formula	space group	theory	atomic volume [Å³/atom]
monoclinic platinum dibromide	C2/m	rev-vdW-DF2	27.2